Computed values

NaTl$_{2}$NbSe$_{4}$ in I$\bar{4}$2m / r2SCAN / D$_{calc}$ 5.884 g/cm3 / mean nearest-neighbor separation 2.704 Å / lattice constant a 8.057 Å / unit cell dimension c 7.309 Å / average distance from the Na site to its 14 nearest neighbors 3.668 Å